First-principles data

| crystal | symmetry | theory | remark | E$_{form}$ [eV per atom] |
|---|---|---|---|---|
| Sc2InN3 | P-3m1 | LDA | doubtful: it includes the strain energy of another functional's geometry | -1.58 |